transition-state theory on RPBE//r2SCAN+rVV10 predicts that the ligand transfer F* + AlCl(CH3)2 → Cl* + AlF(CH3)2, which hands Cl to a top Hf atom (originally bonded to 6 F) on amorphous HfF4 (1.39 nm² surface cell) (remark: r2SCAN+rVV10 missed its lab check on barriers; a barrierless path may exist; a lower path may exist; much of the barrier may be the way back from a partly reacted state; one site of one small amorphous model; the products lie above the transition state) has a log10 of the rate of crossing the barrier in s⁻¹ (from the gas at 1 Torr, per free site, 350 °C) of -2.5.
DLPNO-CCSD(T)/CBS//B3LYP-D4 plus ωB97M-V/SMD solvation predicts that Ga–As bond oxidation in Ga(OH)2(H2O)-AsH2 (GaAs cluster model) by aqueous H2O2 (stepwise oxidative pathway, 1 M etchant, 3 added explicit waters) (remark: this method missed its lab check; includes the metal's uptake of water; the metal may hold too few waters) has a Gibbs energy of the product complex relative to the separated reactants (25 °C) of -314.4 kJ/mol.
detailed balance with unit sticking on RPBE//rev-vdW-DF2 predicts that WF3 adsorbed on Si-terminated tetragonal WSi2(112) (remark: the same calculation in rev-vdW-DF2 missed its lab check on binding energies; some starts fell apart, so it may be short-lived) has a log10 of the desorption rate constant in s⁻¹ (200 °C) of -11.3, a log10 of the desorption rate constant in s⁻¹ (300 °C) of -6.2 and a log10 of the desorption rate constant in s⁻¹ (400 °C) of -2.6.
transition-state theory on ωB97M-V//r2SCAN+rVV10 gives tricarbonyl(2,3-dimethylbutadiene)ruthenium adsorbed on methylated a-SiO2 slab modeling SiOCH, bearing 2.8 Si-CH3 groups and 1.4 OH groups per nm² (1.45 nm² periodic slab, gas held at 10 Pa) (remark: not checked against measurements; one patch of a glass that a learned potential made; the slab may have a lower form) a log10 of the equilibrium fractional coverage by the intact molecule, ignoring reactions (250 °C) of -8.6.
ωB97X-D3(BJ) gives gaseous GeO (name: germanium monoxide) a zero-point energy of 0.065 eV and a harmonic wavenumber of 1053 cm-1.
RPBE ΔSCF on r2SCAN+rVV10 geometries gives a surface Ru atom (bonded to 2 H and 9 Ru, and to O of the adsorbate; level with the adsorbate-free surface's top heavy atom; one of 3 alike) beside reacted MeCHO (turned into C2H5O (with H from the slab, on Ru)) on Ru(0001), with a full layer of H in fcc hollows (coverage 0.99 per nm²) (remark: other products may be lower) a core-level Ru 3d5/2 binding energy (from the Fermi level, calibrated to one measured line) of 279.98 eV and a core-level Ru 3d5/2 binding-energy shift (relative to the substrate's own line) of -0.02 eV.
rev-vdW-DF2//r2SCAN+rVV10 predicts that the reaction MoO2Cl2 → MoO2Cl2* (between the inhibitors) at a full inhibitor layer of acetylacetone (enol) (bound by Hacac → C5H7O2* + ½ H2; 3.4 per nm²), less one molecule per cell, on bare TiN(100) (1.78 nm² cell) (remark: not checked against measurements; the top may be a constrained point on the way into the layer) has a transition-state energy (relative to the separated reactants) of -0.62 eV.
DFT (r2SCAN) gives a defect pair of Mg on the Zn site and a Ga antisite on the Zn site in IGZO (space group P2/m) (host with row-type Ga–Zn order, defect in charge state q = +1) a Bader charge of Ga (one atom 2.8 Å from the defect's centre) of 1.91 e, a Bader charge of O (one atom 3.4 Å from the defect's centre) of -1.31 e, a Bader charge of O (one atom 3.5 Å from the defect's centre, the lower in value of 2 sorts there) of -1.37 e, a Bader charge of O (one atom 3.5 Å from the defect's centre, the higher in value of 2 sorts there) of -1.30 e, a Bader charge of Zn (mean over 2 atoms 3.6 Å from the defect's centre) of 1.33 e and a Bader charge of Ga (mean over 2 atoms 4.3 Å from the defect's centre) of 1.92 e.
CCSD(T)//ωB97X-D3(BJ) predicts that the gas-phase dissociative ionization e⁻ + InMeF2 → InF2⁺ + CH3 + 2 e⁻ (remark: not checked against measurements) has a thermochemical threshold energy at 0 K of 11.76 eV.
PBEsol + Boltzmann transport with a constant mean free path predicts that BaPtIn2 (space group Cmcm) (r2SCAN structure, axes a < c < b) (remark: not checked against measurements) has a transverse orbital magnetoresistance Δρ/ρ (averaged over three axes, with field times mean free path at 100 T nm) of 1.7 %, a transverse orbital magnetoresistance Δρ/ρ (averaged over three axes, with field times mean free path at 1000 T nm) of 40 %, a longitudinal orbital magnetoresistance Δρ/ρ (averaged over three axes, with field times mean free path at 100 T nm) of 0.57 % and a longitudinal orbital magnetoresistance Δρ/ρ (averaged over three axes, with field times mean free path at 1000 T nm) of 13 %.
RPBE ΔSCF on r2SCAN+rVV10 geometries predicts that a surface Cu atom (bonded to 9 Cu, and to Cl of the adsorbate; level with the adsorbate-free surface's top heavy atom; one of 7 alike) beside the adsorbed product of the step MoCl5 → MoCl4* + Cl* on bare Cu(111) (coverage 1.14 per nm²) (remark: its lab check passed, but had no case like this; the product may have lower forms) has a core-level Cu 2p3/2 binding energy (from the Fermi level, calibrated to one measured line) of 932.62 eV and a core-level Cu 2p3/2 binding-energy shift (relative to the substrate's own line) of -0.19 eV.
r2SCAN-D4/SMD//B3LYP-D4 with no outer waters gives the aqueous conversion of [Ca(H2PO4)(H2O)7]⁺ (dodecahedral, singlet, ligand bound by 1 phosphoryl O, protonated at phosphoryl O ×2) to [Ca(H2PO4)(H2O)5]⁺ (octahedral, singlet, ligand bound by 1 phosphoryl O, protonated at phosphoryl O ×2) (balanced by liquid water; ligand, in any protonation state: phosphate) (remark: not checked against measurements) a standard Gibbs energy change at 25 °C of 5.5 kJ/mol.